First-principles data

Crystal; Case; Method; Remark; Result
baddeleyite-type HfO2; tantalum replacing hafnium neighboring tin replacing hafnium, charge 0, spin 1/2, about C1 symmetry, nucleus: O with 1 Ta at 2.10 Å, 2 Hf at 2.14 to 2.23 Å and 1 Sn at 2.41 Å, 2.41 Å from the atom with the most spin; PBEsol on HSE06 geometries; this charge is never the stable one; "¹⁷O isotropic hyperfine coupling constant -36.1 MHz; electron–nuclear dipolar coupling constant T for ¹⁷O (A∥ = A_iso + 2T) -3.88 MHz; spin density integrated over the atom's Voronoi cell 0.048 electrons"
a-SiO2 (4.1 F/nm²); C atom (bonded to 2 N, and to Si of the surface) of intact adsorbed 1,3-dimethylimidazol-2-ylidene, surface coverage 0.69 nm⁻²; r2SCAN+rVV10; "one small patch, and a learned potential made the glass; the surface is metastable, as it has a lower form"; "smallest bonded C–N distance 1.35 angstrom; longest C-N bond distance 1.36 angstrom; adsorbate–surface C–Si bond length 2.01 angstrom; z − z(top heavy atom of the adsorbate-free surface) -1.4 angstrom"